Calculated properties

According to DFT (r2SCAN), Mg₂CuPt₁₁Ga₂ [Cm, No. 8] (two widely spaced dopants) has a minimum distance between the two copper atoms of 4.781 angstrom.
At the DFT-PBEsol level, Y₉Cu₂Pd₂₂Au₃ [P1, No. 1] (pair in the close arrangement) shows a minimum distance between the two copper atoms of 2.487 angstrom.